crystal & symmetry & functional & direction-averaged Drude plasma frequency [eV] & intraband plasma frequency ω$_p$ (E ∥ ab) [eV] & Drude plasma frequency for light polarized along c [eV] & ⟨ρλ⟩ (orientational average) [10⁻¹⁶ Ω m²] & (ρλ)_ab [10⁻¹⁶ Ω m²] & ρ$_0$ × λ (∥ c) [10⁻¹⁶ Ω m²] \\
\hline
hexagonal LaRuP & P6$_3$/mmc & r2SCAN & 4.339 & 4.827 & 3.141 & 12.89 & 11.48 & 17.11 \\